{"compound": "AlF3···SiH2Cl2 precursor complex on the gas-phase silylation pathway to Al(SiHCl2)F2 + HF", "system": "spin-zero state", "method": "PW6B95-D3(BJ)//ωB97X-D3(BJ)", "remark": "not checked against measurements", "enthalpy at 298 K relative to the separated reactants [kJ/mol]": -60.4}
{"compound": "an intermediate of the gas-phase ligand exchange SiCl4 + AlH3 → SiHCl3 + AlH2Cl", "system": "singlet, with both the old and the new bonds", "method": "ωB97M-V//ωB97X-D3(BJ)", "remark": "not checked against measurements", "enthalpy at 298 K relative to the separated reactants [kJ/mol]": 7.4}